We ran DFT (LDA) on Au replacing Nb in AlB2-type niobium diboride (1 in every 8 substituted) and found that its density of states within about 0.4 eV of the Fermi level is 0.326 states/eV per atom.

When the Mn-Fe-Pd-Ni compound MnFePdNi [P3m1] is calculated with TM (remark: doubtful), the density of states within about 0.4 eV of the Fermi level is 1.047 states/eV per atom, the spin polarisation near the Fermi level is 1.12 % and the largest spin moment on one atom is 1.985 μB.

When In replacing Au in Ta-Fe-Au compound TaFe4Au [F-43m] (1 in every 4 substituted) is calculated with DFT (r2SCAN), the density of states within about 0.4 eV of the Fermi level is 0.718 states/eV per atom, the spin polarisation near the Fermi level is -34.10 %, the net spin moment of the cell is 35.19 μB and the largest spin moment on one atom is 2.537 μB.

When MgNi6Ge6 [P6/mmm] is calculated with DFT-PBEsol, the density of states within about 0.4 eV of the Fermi level is 0.469 states/eV per atom.

When the neutral Al self-interstitial in BaAgAlH6 (barium silver aluminum hydride) [F-43m] (supercell of 36 atoms) is calculated with DFT-PBEsol, the density of states within about 0.4 eV of the Fermi level is 0.070 states/eV per atom.

We ran DFT-PBEsol on the neutral O interstitial in Pt-Ni-Al compound PtNi5Al6 [Pmmm] (supercell of 24 atoms) and found that its density of states within about 0.4 eV of the Fermi level is 0.371 states/eV per atom.

When the Ti-Nb compound Ti3Nb13 [Amm2] is calculated with SOGGA, the density of states within about 0.4 eV of the Fermi level is 1.532 states/eV per atom.

We ran vdW-DF2 on the La-Ni-Ag-Zn compound La2NiAgZn [P21/m] and found that its density of states within about 0.4 eV of the Fermi level is 0.832 states/eV per atom.